r2SCAN-D4/SMD//B3LYP-D4 gives the aqueous oxidation of the Ge-H bond of Ge(SiH3)(OH)2-H (a cluster model of SiGe) by H2O2 (3 further explicit waters, etchant at 1 mol/L, one-step oxidation) (remark: this method missed its lab check) a complexation free energy at 25 °C (reactant complex minus separated reactants) of 10.8 kJ/mol, a relative Gibbs free energy of the TS (separated reactants = 0, 25 °C, forms Ge-O and H-O, breaks Ge-H and O-O, transfers 4 H) of 79.3 kJ/mol and a ΔG(separated reactants → product complex) at 25 °C of -369.1 kJ/mol.

ωB97M-V/SMD//B3LYP-D4 predicts that the Si–H bond-breaking reaction of SiH(SiH3)2–H, a cluster model for Si, with F⁻(aq) (microsolvated by 4 extra waters, 1 mol/L etchant, associative route) (remark: this method missed its lab check) has a complexation free energy at 25 °C (reactant complex minus separated reactants) of 29.2 kJ/mol, a Gibbs free energy of the first transition state (Si-F bond formation) relative to the separated reactants at 25 °C of 68.5 kJ/mol, a G(adduct intermediate) − G(separated reactants) at 25 °C of 51.5 kJ/mol, a relative Gibbs energy of TS2 (Si-H cleavage and H transfer, 25 °C, separated reactants = 0) of 112.0 kJ/mol and a ΔG(separated reactants → product complex) at 25 °C of -6.5 kJ/mol.

ωB97M-V/C-PCM//B3LYP-D4 predicts that SiGe cluster model Si(GeH3)(SiH3)2-H undergoing Si-H oxidation by aqueous HO2⁻ (1 M etchant, +3 explicit H2O, multi-step oxidation) (remark: this method missed its lab check) has a complexation free energy at 25 °C (reactant complex minus separated reactants) of 27.3 kJ/mol, a Gibbs free energy of the first transition state (Si-O bond formation) relative to the separated reactants at 25 °C of 27.8 kJ/mol, a G(adduct intermediate) − G(separated reactants) at 25 °C of 3.7 kJ/mol and a ΔG(separated reactants → product complex) at 25 °C of -409.9 kJ/mol.

ωB97M-V/SMD//B3LYP-D4 predicts that hydrolytic cleavage of the silicon–oxygen bond of the SiO2 model compound SiF3-OSi(OH)2F by H2O in an aqueous medium (microsolvated by 3 additional waters, in pure water, associative channel) (remark: this method missed its lab check) has a complexation free energy at 25 °C (reactant complex minus separated reactants) of 8.3 kJ/mol, a Gibbs free energy of the first transition state (Si-O bond formation) relative to the separated reactants at 25 °C of 15.4 kJ/mol, a Gibbs free energy of the first intermediate (adduct) relative to the separated reactants at 25 °C of -2.2 kJ/mol, a TS2 free energy referenced to the free reactants (H-transfer step, T = 25 °C) of 3.2 kJ/mol, a second-intermediate free energy referenced to the free reactants (adduct, 25 °C) of 2.0 kJ/mol and a ΔG(separated reactants → adduct IM3) at 25 °C of 20.0 kJ/mol.

r2SCAN-D4/SMD//B3LYP-D4 gives the aqueous cleavage of the Si-O bond of Si(OH)F2-OSiH3 (a cluster model of SiO2) by HF2⁻ (3 further explicit waters, etchant at 1 mol/L, associative path) (remark: this method missed its lab check) a complexation free energy at 25 °C (reactant complex minus separated reactants) of 5.9 kJ/mol, a Gibbs free energy of the first transition state (Si-F bond formation) relative to the separated reactants at 25 °C of 17.5 kJ/mol, a Gibbs free energy of the first intermediate (adduct) relative to the separated reactants at 25 °C of -11.9 kJ/mol, a Gibbs free energy of TS2 (Si–F bond formation with H transfer) relative to the separated reactants at 25 °C of 17.4 kJ/mol, a second-intermediate free energy referenced to the free reactants (adduct, 25 °C) of -0.2 kJ/mol and a ΔG(separated reactants → adduct IM3) at 25 °C of -7.5 kJ/mol.

r2SCAN-D4/SMD//B3LYP-D4 gives the aqueous cleavage of the Si-O bond of SiF3-OSO2OH (a cluster model of SiO2 in sulfuric acid) by HF (microsolvated by 3 extra waters, 1 mol/L etchant, associative route) (remark: this method missed its lab check) a complexation free energy at 25 °C (reactant complex minus separated reactants) of -44.9 kJ/mol, a ΔG‡(TS1) relative to separated reactants (Si–F formation + 2 H transfers, 25 °C) of -27.5 kJ/mol, a G(adduct intermediate) − G(separated reactants) at 25 °C of -60.4 kJ/mol and a ΔG(separated reactants → product complex) at 25 °C of -59.1 kJ/mol.

PBE0-D3(BJ)/SMD//B3LYP-D4 gives Si-O bond breaking by OH⁻(aq) in SiO2 modeled as a Si(OH)2F-OSi(OH)3 cluster (microsolvated by 2 extra waters, 1 mol/L etchant, associative route) (remark: this method missed its lab check) a complexation free energy at 25 °C (reactant complex minus separated reactants) of -50.0 kJ/mol, a Gibbs free energy difference ΔG at 25 °C of transition state 1 (Si-O formation accompanied by H transfer) with respect to the sum of the isolated reactants of -11.1 kJ/mol, a G(adduct intermediate) − G(separated reactants) at 25 °C of -47.4 kJ/mol, a G_rel(TS2) at 25 °C (Si–O bond rupture, isolated reactants = 0) of -9.1 kJ/mol and a ΔG(separated reactants → product complex) at 25 °C of -37.5 kJ/mol.

ωB97M-V/SMD//B3LYP-D4 predicts that the aqueous cleavage of the Ge-Ge bond of Ge(GeH3)(OH)2-GeH3 (a cluster model of germanium) by water (helped by F⁻) (3 further explicit waters, etchant at 1 mol/L, direct path with no adduct) (remark: this method missed its lab check) has a complexation free energy at 25 °C (reactant complex minus separated reactants) of 12.9 kJ/mol, a ΔG‡ relative to separated reactants at 25 °C (TS1: Ge–O forming, Ge–Ge breaking, H transfer) of 113.1 kJ/mol, a Gibbs energy of the first intermediate relative to the separated reactants (with the bond broken and a new group on the center, 25 °C) of 106.8 kJ/mol, a relative free energy of the bond-cleaved second intermediate bearing a new group on its center (25 °C, sum of isolated reactants set to zero) of 114.5 kJ/mol, a Gibbs free energy of TS3 (H transfer) relative to the separated reactants at 25 °C of 114.5 kJ/mol and a ΔG(separated reactants → product complex) at 25 °C of -0.5 kJ/mol.

r2SCAN-D4/SMD//B3LYP-D4 gives the aqueous oxidation of the Si-H bond of Si(OSiH3)(SiH3)(OH)-H (a cluster model of silicon with oxygen) by peracetic acid (1 M etchant, +3 explicit H2O, multi-step oxidation) (remark: this method missed its lab check) a complexation free energy at 25 °C (reactant complex minus separated reactants) of 15.2 kJ/mol, a ΔG‡(TS1) relative to separated reactants (Si–O formation + 2 H transfers, 25 °C) of 47.9 kJ/mol, a G(adduct intermediate) − G(separated reactants) at 25 °C of 44.9 kJ/mol, a ΔG(25 °C) for separated reactants → TS2 (Si–H and O–O cleavage with H–O formation and H transfer) of 49.2 kJ/mol and a ΔG(separated reactants → product complex) at 25 °C of -435.0 kJ/mol.

ωB97M-V/SMD//B3LYP-D4 gives silicon–carbon bond scission by the HF2⁻ ion in water for SiC or SiCO modeled as the cluster Si(OH)3-CH2CH2SiH3 (extra explicit H2O: 3, etchant: 1 mol/L, pathway: direct, no adduct) (remark: this method missed its lab check) a complexation free energy at 25 °C (reactant complex minus separated reactants) of 8.9 kJ/mol, a Gibbs energy of the transition state relative to the separated reactants (Si-F forms, Si-C breaks and H transfer, 25 °C) of 157.8 kJ/mol and a ΔG(separated reactants → product complex) at 25 °C of -95.8 kJ/mol.

r2SCAN-D4/SMD//B3LYP-D4 predicts that the aqueous cleavage of the Ga-As bond of Ga(OH)2(H2O)-AsH2 (a cluster model of GaAs) by OH⁻ (1 further explicit water, etchant at 1 mol/L, hydrolysis) (remark: this method missed its lab check; includes the metal's uptake of water; the metal may hold too few waters; with so few waters the separated reactants lie too high, so the etchant seems too reactive) has a complexation free energy at 25 °C (reactant complex minus separated reactants) of -72.8 kJ/mol, a free energy of TS1 (forming Ga-O, breaking Ga-As) relative to isolated reactants at 25 °C of 17.8 kJ/mol, a Gibbs energy of the intermediate relative to the separated reactants (with the bond broken and no new group other than water on the metal, 25 °C) of -2.6 kJ/mol and a ΔG(separated reactants → product complex) at 25 °C of -67.8 kJ/mol.

LC-ωPBE-D3(BJ)/SMD//B3LYP-D4 predicts that the aqueous cleavage of the Si-N bond of Si(NH2)2F-NHSiH3 (a cluster model of silicon nitride) by F⁻ (3 further explicit waters, etchant at 1 mol/L, associative path) (remark: this method missed its lab check) has a complexation free energy at 25 °C (reactant complex minus separated reactants) of 28.2 kJ/mol, a Gibbs free energy difference ΔG at 25 °C of transition state 1 (Si-O formation accompanied by H transfer) with respect to the sum of the isolated reactants of 74.5 kJ/mol, a Gibbs free energy of the first intermediate (adduct) relative to the separated reactants at 25 °C of 54.7 kJ/mol, a ΔG(TS2, 2 H transfers) vs. separated reactants at 25 °C of 61.4 kJ/mol, a second-intermediate free energy referenced to the free reactants (adduct, 25 °C) of 0.4 kJ/mol and a ΔG‡ for Si-F bond formation via TS3 measured from the separated reactants at 25 °C of 70.6 kJ/mol.

r2SCAN-D4/SMD//B3LYP-D4 gives Ge-S bond breaking by OH⁻(aq) in GeS2 modeled as a GeH2(OH)-SGeH3 cluster (microsolvated by 3 extra waters, 1 mol/L etchant, associative route) (remark: this method missed its lab check) a complexation free energy at 25 °C (reactant complex minus separated reactants) of -0.2 kJ/mol, a Gibbs free energy difference ΔG at 25 °C of transition state 1 (Ge-O formation accompanied by H transfer) with respect to the sum of the isolated reactants of 31.4 kJ/mol, a G(adduct intermediate) − G(separated reactants) at 25 °C of 9.7 kJ/mol and a ΔG(separated reactants → product complex) at 25 °C of -10.5 kJ/mol.

ωB97M-V/SMD//B3LYP-D4 predicts that Si-N hydrolysis in Si(NH2)3-N(SiH3)2 (SiN cluster model, aqueous, F⁻-assisted) (microsolvated by 3 extra waters, 1 mol/L etchant, associative route) (remark: this method missed its lab check) has a complexation free energy at 25 °C (reactant complex minus separated reactants) of 27.1 kJ/mol, a ΔG‡(TS1) relative to separated reactants (Si–O formation + 2 H transfers, 25 °C) of 93.2 kJ/mol, a G(adduct intermediate) − G(separated reactants) at 25 °C of 7.3 kJ/mol, a Gibbs free energy of TS2 (Si–N bond cleavage with 2 H transfers) relative to the separated reactants at 25 °C of 91.5 kJ/mol and a ΔG(separated reactants → product complex) at 25 °C of -16.5 kJ/mol.

ωB97M-V/C-PCM//B3LYP-D4 gives the aqueous cleavage of the Si-O bond of Si(OH)3-OC2H5 (a cluster model of deposited SiO2) by acid hydrolysis with H3O⁺ (microsolvated by 3 extra waters, 1 mol/L etchant, associative route) (remark: this method missed its lab check; probably too high, as the hydronium must stay beside the bond) a complexation free energy at 25 °C (reactant complex minus separated reactants) of 30.6 kJ/mol, a Gibbs free energy difference ΔG at 25 °C of transition state 1 (Si-O formation accompanied by H transfer) with respect to the sum of the isolated reactants of 61.3 kJ/mol, a G(adduct intermediate) − G(separated reactants) at 25 °C of 50.4 kJ/mol, a ΔG(TS2, Si–O cleavage + H transfer) vs. separated reactants at 25 °C of 66.9 kJ/mol and a ΔG(separated reactants → product complex) at 25 °C of 29.0 kJ/mol.

LC-ωPBE-D3(BJ)/SMD//B3LYP-D4 gives aqueous-phase Sn–O bond scission in the SnO2 cluster model Sn(OH)3-OSn(OH)3 by HO2⁻ without O–O cleavage in the anion (3 additional explicit water molecules, 1 M etchant, pathway in which the metal first binds the incoming group) (remark: this method missed its lab check; includes the metal's uptake of water; the metal may hold too few waters; forms with a further bridge, which can be much lower, were left out) a complexation free energy at 25 °C (reactant complex minus separated reactants) of -101.6 kJ/mol, a Gibbs free energy of the first transition state (Sn-O bond formation) relative to the separated reactants at 25 °C of -100.5 kJ/mol, a ΔG of the first intermediate (bond unbroken, new non-aqua ligand on the metal) vs. separated reactants at 25 °C of -111.4 kJ/mol, a ΔG(TS2, 2 H transfers) vs. separated reactants at 25 °C of -94.0 kJ/mol, a G(INT2) − G(separated reactants) at 25 °C (bond intact, new non-aqua ligand on the metal) of -113.9 kJ/mol and a free energy of the third transition state (Sn-O bond breaking) with respect to the isolated reactants at 25 °C of -77.0 kJ/mol.

r2SCAN-D4/SMD//B3LYP-D4 gives the aqueous cleavage of the Si-H bond of SiH-H on an edge of a ten-atom cage cut from silicon and capped with H, as on a (100) face (a cluster model of silicon) by water (3 further explicit waters, in pure water, direct path with no adduct) (remark: this method missed its lab check) a complexation free energy at 25 °C (reactant complex minus separated reactants) of 20.7 kJ/mol, a ΔGTS relative to the free reactants at 25 °C (Si–O formed, Si–H broken, 4 H transferred) of 110.3 kJ/mol and a ΔG(separated reactants → product complex) at 25 °C of -35.9 kJ/mol.

PBE0-D3(BJ)/SMD//B3LYP-D4 gives the wet-etch step in which aqueous F⁻ breaks the Ge-H bond of the germanium model cluster GeH(GeH3)2-H (extra explicit H2O: 3, etchant: 1 mol/L, pathway: direct, no adduct) (remark: this method missed its lab check) a complexation free energy at 25 °C (reactant complex minus separated reactants) of 32.7 kJ/mol, a ΔG‡ vs. separated reactants (Ge–F formation, Ge–H cleavage, H transfer, 25 °C) of 166.8 kJ/mol and a ΔG(separated reactants → product complex) at 25 °C of 68.3 kJ/mol.

ωB97M-V/C-PCM//B3LYP-D4 gives the aqueous cleavage of the Si-O bond of Si(OSiH3)2(SiH3)-OSiH3 (a cluster model of silicon's native oxide) by HF with H3O⁺ (associative mechanism, 3 additional explicit waters, preformed etchant complex at 1 mol/L) (remark: this method missed its lab check) a complexation free energy at 25 °C (reactant complex minus separated reactants) of 43.9 kJ/mol, a ΔG‡(TS1) relative to separated reactants (Si–F formation + 3 H transfers, 25 °C) of 72.8 kJ/mol, a Gibbs free energy of the first intermediate (adduct) relative to the separated reactants at 25 °C of 52.6 kJ/mol, a second-intermediate free energy referenced to the free reactants (adduct, 25 °C) of 52.1 kJ/mol, a G_rel(TS2) at 25 °C (Si–O bond rupture, isolated reactants = 0) of 59.0 kJ/mol and a ΔG(separated reactants → product complex) at 25 °C of 28.1 kJ/mol.

r2SCAN-D4/SMD//B3LYP-D4 predicts that the Si–H bond-breaking reaction of Si(SiH3)F2–H, a cluster model for Si, with F⁻(aq) (microsolvated by 3 extra waters, 1 mol/L etchant, associative route) (remark: this method missed its lab check) has a complexation free energy at 25 °C (reactant complex minus separated reactants) of 35.4 kJ/mol, a Gibbs energy of the first transition state relative to the separated reactants (Si-F forms and Si-O forms, 25 °C) of 72.5 kJ/mol, a G(adduct intermediate) − G(separated reactants) at 25 °C of 11.4 kJ/mol, a TS2 free energy referenced to the infinitely separated reactants (Si–H bond rupture and 3-fold H transfer, 25 °C) of 48.6 kJ/mol and a ΔG(separated reactants → product complex) at 25 °C of -111.0 kJ/mol.

DLPNO-CCSD(T)/CBS//B3LYP-D4 plus ωB97M-V/SMD solvation gives Si–O bond cleavage in Si(OH)2F-OH by HF with H3O⁺ in aqueous solution (associative mechanism, 3 additional explicit waters, preformed etchant complex at 1 mol/L) (remark: this method missed its lab check) a complexation free energy at 25 °C (reactant complex minus separated reactants) of 21.5 kJ/mol, a Gibbs free energy difference ΔG at 25 °C of transition state 1 (Si-F formation accompanied by H transfer) with respect to the sum of the isolated reactants of 52.1 kJ/mol, a Gibbs free energy of the first intermediate (adduct) relative to the separated reactants at 25 °C of 31.1 kJ/mol, a second-intermediate free energy referenced to the free reactants (adduct, 25 °C) of 9.7 kJ/mol, a free energy of the third transition state (Si-O bond breaking) with respect to the isolated reactants at 25 °C of 16.7 kJ/mol and a ΔG(separated reactants → product complex) at 25 °C of -2.5 kJ/mol.

r2SCAN-D4/SMD//B3LYP-D4 gives aqueous-phase scission of the silicon–oxygen bond in Si(OH)3-OSiH3 (a molecular model for SiO2) by H2O2 (whose oxygen–oxygen bond stays intact) (microsolvated by 3 extra waters, 1 mol/L etchant, associative route) (remark: this method missed its lab check) a complexation free energy at 25 °C (reactant complex minus separated reactants) of 12.5 kJ/mol, a G(adduct intermediate) − G(separated reactants) at 25 °C of 63.4 kJ/mol, a ΔG(TS2, Si–O cleavage + H transfer) vs. separated reactants at 25 °C of 85.5 kJ/mol and a ΔG(separated reactants → product complex) at 25 °C of 36.8 kJ/mol.

DLPNO-CCSD(T)/CBS//B3LYP-D4 plus ωB97M-V/SMD solvation predicts that Ge–O bond cleavage in Ge(OH)3-OSiH3 (a cluster model of SiGe oxide) by aqueous HF2⁻ (microsolvated by 3 extra waters, 1 mol/L etchant, associative route) (remark: this method missed its lab check) has a complexation free energy at 25 °C (reactant complex minus separated reactants) of 13.4 kJ/mol, a Gibbs free energy of the first transition state (Ge-F bond formation) relative to the separated reactants at 25 °C of 32.7 kJ/mol, a G(adduct intermediate) − G(separated reactants) at 25 °C of 17.3 kJ/mol, a ΔG(TS2, Ge–O cleavage + H transfer) vs. separated reactants at 25 °C of 41.8 kJ/mol and a ΔG(separated reactants → product complex) at 25 °C of 3.9 kJ/mol.

PBE0-D3(BJ)/SMD//B3LYP-D4 predicts that the aqueous cleavage of the Si-N bond of Si(NH2)2(OH)-NHSiH3 (a cluster model of silicon nitride) by NH2OH (by its O) (microsolvated by 3 extra waters, 1 mol/L etchant, associative route) (remark: this method missed its lab check) has a complexation free energy at 25 °C (reactant complex minus separated reactants) of 11.9 kJ/mol, a Gibbs free energy of the first transition state (Si-O bond formation) relative to the separated reactants at 25 °C of 55.7 kJ/mol, a Gibbs free energy of the first intermediate (adduct) relative to the separated reactants at 25 °C of 14.9 kJ/mol, a second-intermediate free energy referenced to the free reactants (adduct, 25 °C) of -7.7 kJ/mol, a relative free energy of TS3 (2 H transfers, 25 °C, isolated reactants = 0) of 49.3 kJ/mol and a ΔG(separated reactants → adduct IM3) at 25 °C of 30.3 kJ/mol.

ωB97M-V/C-PCM//B3LYP-D4 predicts that Si–Si bond oxidation by HO2⁻ in water at a SiH(OH)-Si edge site of the H-capped Si10 cage cluster modeling Si(100) (1 M etchant, +3 explicit H2O, multi-step oxidation) (remark: this method missed its lab check) has a complexation free energy at 25 °C (reactant complex minus separated reactants) of -16.3 kJ/mol, a Gibbs free energy of the first transition state (Si-O bond formation) relative to the separated reactants at 25 °C of 19.9 kJ/mol, a G(adduct intermediate) − G(separated reactants) at 25 °C of -10.6 kJ/mol, a Gibbs energy at 25 °C of the second activated complex (formation of Si–O, scission of Si–Si and O–O, transfer of hydrogen) taking the separated reactants as zero of -2.8 kJ/mol and a ΔG(separated reactants → product complex) at 25 °C of -518.0 kJ/mol.

ωB97M-V/SMD//B3LYP-D4 predicts that the aqueous cleavage of the Si-F bond of Si(OSiH3)(OH)2-F (a cluster model of fluorinated SiO2) by water (microsolvated by 3 additional waters, in pure water, associative channel) (remark: this method missed its lab check) has a complexation free energy at 25 °C (reactant complex minus separated reactants) of 10.0 kJ/mol, a Gibbs free energy of the first transition state (Si-O bond formation) relative to the separated reactants at 25 °C of 35.9 kJ/mol, a Gibbs free energy of the first intermediate (adduct) relative to the separated reactants at 25 °C of 29.0 kJ/mol, a TS2 free energy referenced to the free reactants (H-transfer step, T = 25 °C) of 49.6 kJ/mol, a second-intermediate free energy referenced to the free reactants (adduct, 25 °C) of 48.4 kJ/mol and a free energy of the third transition state (Si-F bond breaking) with respect to the isolated reactants at 25 °C of 73.0 kJ/mol.

LC-ωPBE-D3(BJ)/SMD//B3LYP-D4 predicts that the aqueous cleavage of the Si-N bond of Si(OH)3-N(SiH3)2 (a cluster model of silicon nitride) by HF2⁻ with NH4⁺ (3 further explicit waters, etchant at 1 mol/L, its parts already together, associative path) (remark: this method missed its lab check) has a complexation free energy at 25 °C (reactant complex minus separated reactants) of 24.2 kJ/mol, a Gibbs free energy difference ΔG at 25 °C of transition state 1 (Si-F formation accompanied by H transfer) with respect to the sum of the isolated reactants of 57.2 kJ/mol, a Gibbs free energy of the first intermediate (adduct) relative to the separated reactants at 25 °C of 40.1 kJ/mol, a TS2 free energy referenced to the free reactants (H-transfer step, T = 25 °C) of 72.3 kJ/mol, a second-intermediate free energy referenced to the free reactants (adduct, 25 °C) of 31.5 kJ/mol and a free energy of the third transition state (Si-N bond breaking) with respect to the isolated reactants at 25 °C of 33.8 kJ/mol.

LC-ωPBE-D3(BJ)/SMD//B3LYP-D4 gives HF-mediated Si–N bond breaking with H3O⁺ participation in the Si(NH2)F2-NH2 cluster model of SiN_x in aqueous media (associative mechanism, 3 additional explicit waters, preformed etchant complex at 1 mol/L) (remark: this method missed its lab check) a complexation free energy at 25 °C (reactant complex minus separated reactants) of 16.9 kJ/mol, a Gibbs free energy of the first intermediate (adduct) relative to the separated reactants at 25 °C of -52.5 kJ/mol, a second-intermediate free energy referenced to the free reactants (adduct, 25 °C) of -55.7 kJ/mol, a ΔG(separated reactants → adduct IM3) at 25 °C of -84.6 kJ/mol, a ΔG‡ for Si-O bond formation via TS3 measured from the separated reactants at 25 °C of -76.9 kJ/mol and a free energy ΔG of the fourth reaction intermediate referenced to infinitely separated reactants (adduct, 25 °C) of -140.9 kJ/mol.

ωB97M-V/C-PCM//B3LYP-D4 gives the aqueous cleavage of the Si-Cl bond of Si(OSiH3)2(OH)-Cl (a cluster model of SiO2 with leftover Cl) by water (helped by HF) (microsolvated by 3 extra waters, 1 mol/L etchant, associative route) (remark: this method missed its lab check) a complexation free energy at 25 °C (reactant complex minus separated reactants) of 29.8 kJ/mol, a Gibbs free energy difference ΔG at 25 °C of transition state 1 (Si-O formation accompanied by H transfer) with respect to the sum of the isolated reactants of 55.0 kJ/mol, a G(adduct intermediate) − G(separated reactants) at 25 °C of 38.7 kJ/mol, a ΔG(TS2, Si–Cl cleavage + H transfer) vs. separated reactants at 25 °C of 45.6 kJ/mol and a ΔG(separated reactants → product complex) at 25 °C of -7.1 kJ/mol.

r2SCAN-D4/SMD//B3LYP-D4 predicts that the aqueous-phase reaction in which HO2⁻ oxidizes the Ge-Ge bond of the germanium model cluster GeH(OH)2-GeH3 (1 M etchant, +3 explicit H2O, multi-step oxidation) (remark: this method missed its lab check) has a complexation free energy at 25 °C (reactant complex minus separated reactants) of 1.4 kJ/mol, a Gibbs free energy of the first transition state (Ge-O bond formation) relative to the separated reactants at 25 °C of 24.6 kJ/mol, a G(adduct intermediate) − G(separated reactants) at 25 °C of 12.4 kJ/mol, a Gibbs energy at 25 °C of the second activated complex (formation of Ge–O, scission of Ge–Ge and O–O, transfer of hydrogen) taking the separated reactants as zero of 34.6 kJ/mol and a ΔG(separated reactants → product complex) at 25 °C of -368.5 kJ/mol.

LC-ωPBE-D3(BJ)/SMD//B3LYP-D4 gives the wet-etch step in which aqueous HF2⁻ and NH4⁺ together break the Al-N bond of the AlN model Al(OH)2(H2O)-NHAl(OH)2(H2O) (reactants plus 3 explicit H2O, preformed etchant complex conc. 1 M, incoming group attaches to the metal first) (remark: this method missed its lab check; includes the metal's uptake of water; the metal may hold too few waters; forms with a further bridge, which can be much lower, were left out) a complexation free energy at 25 °C (reactant complex minus separated reactants) of -5.4 kJ/mol, a Gibbs free energy difference ΔG at 25 °C of transition state 1 (Al-F formation accompanied by H transfer) with respect to the sum of the isolated reactants of 17.5 kJ/mol, a ΔG of the first intermediate (bond unbroken, new non-aqua ligand on the metal) vs. separated reactants at 25 °C of -33.4 kJ/mol, a ΔG_TS2 relative to the free reactants (Al-F bond forming, T = 25 °C) of -4.1 kJ/mol, a G(INT2) − G(separated reactants) at 25 °C (bond intact, new non-aqua ligand on the metal) of -54.8 kJ/mol and a free energy of the third transition state (Al-N bond breaking) with respect to the isolated reactants at 25 °C of -11.0 kJ/mol.

ωB97M-V/C-PCM//B3LYP-D4 predicts that the aqueous cleavage of the Si-O bond of Si(CH3)3-OSi(CH3)2(OSi(CH3)3) by OH⁻ (3 further explicit waters, etchant at 1 mol/L, associative path) (remark: this method missed its lab check) has a complexation free energy at 25 °C (reactant complex minus separated reactants) of 42.3 kJ/mol, a Gibbs free energy of the first transition state (Si-O bond formation) relative to the separated reactants at 25 °C of 77.3 kJ/mol, a G(adduct intermediate) − G(separated reactants) at 25 °C of 72.4 kJ/mol, a G_rel(TS2) at 25 °C (Si–O bond rupture, isolated reactants = 0) of 85.7 kJ/mol and a ΔG(separated reactants → product complex) at 25 °C of 23.6 kJ/mol.